With DFT-HSE06, we obtain for copper in an interstitial position (Cu_{i}) in tetragonal ordered In0.5Al0.5P [#115] a nearest-neighbour Cu–P distance, charge state +1 of 2.41 Å.

Calculations on copper at the aluminum position (Cu_{Al}) in zinc-blende aluminium phosphide with DD-RSH-CAM yield a nearest-neighbour Cu–P distance, charge state 0 of 2.33 Å, a Δr(Cu) from the lattice site, q = 0 of 0.13 Å, a nearest-neighbour Cu–P distance, charge state -1 of 2.37 Å, a Δr(Cu) from the lattice site, q = -1 of 0.01 Å, a nearest-neighbour Cu–P distance, charge state -2 of 2.33 Å and a Δr(Cu) from the lattice site, q = -2 of 0.01 Å.